Computed values

Within HSE, triclinic MoLiS2 (space group P-1, No. 2) is found to have a calculated minimum direct band gap of 1.63 eV.
BaThSb2Se2 (space group Pm) was studied in GGA-PBEsol, where its volume equals 28.7 Å^3/atom.
Within HSE, monoclinic Li3BN2 (space group C2/m, No. 12) is found to have a calculated VBM–CBM gap of 4.27 eV.
Within r²SCAN, monoclinic PbNa5H (space group C2/m, No. 12) is found to have a calculated VBM–CBM gap of 0.00 eV.
tetragonal Cd4Zr3Sc (space group I4/mmm, No. 139) was studied in GGA-PBE, where its elastic bulk modulus equals 87 GPa, its modulus of rigidity equals 26 GPa and its Young modulus equals 72 GPa.
trigonal SnTi4Na4O12 (space group P3, No. 143) was studied in r²SCAN, where its enthalpy of formation equals -2.74 eV/atom.
orthorhombic Bi3LaS6 (space group Pmn21, No. 31) was studied in HSE, where its calculated VBM–CBM gap equals 1.95 eV.
Within isotropic Eliashberg theory in PBEsol, tetragonal TcLaSi (space group P4/nmm, No. 129) is found to have an isotropic Eliashberg Tc of 0.5 K.
Within DD-r2SCANH, tetragonal LiC2O2 (space group I-4, No. 82) is found to have a minimum direct energy gap less the fundamental gap with the dielectric-dependent hybrid DD-r²SCANH of 0.12 eV.
tetragonal Cu2CaSrSb4 (space group P4mm, No. 99) was studied in r2SCAN+rVV10, where its magnetic moment per atom equals 0.00 μB/atom.
trigonal HgCa2N (space group P-3m1, No. 164) was studied in r2SCAN+rVV10, where its lowest principal plasma energy equals 2.38 eV, its solar absorptance of a flat surface equals 51 %, its LSPR quality factor −ε′/ε″ (λ = 1550 nm) equals 3.52, its reflectivity R(λ = 1550 nm) equals 64 %, its visible light transmission (VLT) at 10 nm film thickness equals 57 % and its 1550 nm reflectivity contrast between light polarizations equals 85 points.
monoclinic BeBaGeO4 (space group Cm, No. 8) was studied in r²SCAN (remark: without LO-TO splitting), where its maximum zone-center phonon frequency (no LO-TO splitting) equals 886 cm^-1.